Computed values

formula; symmetry; theory; result
trigonal CsCr2ZrO8; P-3m1, trigonal; HSE; calculated smallest direct band-gap energy Eg,dir 0.41 eV
orthorhombic NH3SO3; Pbca, orthorhombic; HSE; "calculated smallest direct band-gap energy Eg,dir 7.74 eV; calculated Eg (with SOC) 7.74 eV"
monoclinic Pb2CdO2Br2; C2/m, monoclinic; HSE; "calculated smallest direct band-gap energy Eg,dir 3.31 eV; calculated Eg (with SOC) 2.93 eV; calculated lowest direct bandgap including spin-orbit interaction 3.12 eV"
monoclinic C13H17BrN2O; P21, monoclinic; HSE; "calculated smallest direct band-gap energy Eg,dir 4.79 eV; calculated Eg (with SOC) 4.74 eV"
monoclinic MnGe2Br6; C2/m, monoclinic; HSE; calculated smallest direct band-gap energy Eg,dir 3.33 eV
Ca2GeO4; Pnma; GW (G0W0@r2SCAN); "calculated smallest direct band-gap energy Eg,dir 6.64 eV; Z factor at the valence band edge 0.78; renormalisation factor Z at the conduction-band minimum 0.85; calculated Eg (with SOC) 6.49 eV; calculated lowest direct bandgap including spin-orbit interaction 6.64 eV"
monoclinic NaPb2NpBr8; P2/m, monoclinic; HSE; calculated smallest direct band-gap energy Eg,dir 3.34 eV
monoclinic Sr2CoScO5; P21, monoclinic; r2SCAN+U; calculated smallest direct band-gap energy Eg,dir 2.20 eV
triclinic HgC12N6H8Br2; P-1, triclinic; HSE; "calculated smallest direct band-gap energy Eg,dir 2.55 eV; calculated Eg (with SOC) 2.51 eV; calculated lowest direct bandgap including spin-orbit interaction 2.53 eV"
tetragonal Ba2GdNbO6; I4/m, tetragonal; HSE; calculated smallest direct band-gap energy Eg,dir 4.57 eV
AcNbON2; P4mm; HSE; "calculated smallest direct band-gap energy Eg,dir 1.39 eV; calculated Eg (with SOC) 0.69 eV; calculated lowest direct bandgap including spin-orbit interaction 1.32 eV"
monoclinic Sr2YPaP4; P2/m, monoclinic; HSE; "calculated smallest direct band-gap energy Eg,dir 0.83 eV; calculated Eg (with SOC) 0.77 eV; calculated lowest direct bandgap including spin-orbit interaction 0.79 eV"
Mn2AtBr3; P-3m1; HSE; "calculated smallest direct band-gap energy Eg,dir 3.31 eV; calculated Eg (with SOC) 2.73 eV"
Rb2SrNpO4; P2/m; r2SCAN+U; "calculated smallest direct band-gap energy Eg,dir 2.19 eV; calculated Eg (with SOC) 1.92 eV"
monoclinic Mg2TaN3; C2/c, monoclinic; GW (G0W0@r2SCAN); "calculated smallest direct band-gap energy Eg,dir 3.74 eV; Z factor at the valence band edge 0.77; renormalisation factor Z at the conduction-band minimum 0.80; calculated Eg (with SOC) 2.96 eV; calculated lowest direct bandgap including spin-orbit interaction 3.74 eV"
monoclinic RbKTl2Br4; P2/m, monoclinic; r2SCAN+rVV10; "calculated smallest direct band-gap energy Eg,dir 3.56 eV; calculated Eg (with SOC) 3.33 eV"